compound	space group	theory	result
Co3Sn4	C2/m	r2SCAN	atomic volume 17.9 A^3/atom
Mg3CdS4	P-4m2, No. 115	r2SCAN+rVV10	mass density 2.82 g/cm³; E_hull (compound itself excluded from the hull) 45 meV per atom; cohesive energy Ec 3.81 eV atom⁻¹
Co7Ir3	Amm2	r2SCAN	net spin moment 1.51 μB/atom
Lu15Bi16ZrO48	R3, No. 146	r2SCAN	mass density 9.30 g/cm³; E_hull (compound itself excluded from the hull) 67 meV per atom; cohesive energy Ec 5.56 eV atom⁻¹; density of states at the Fermi energy 0.10 per eV per atom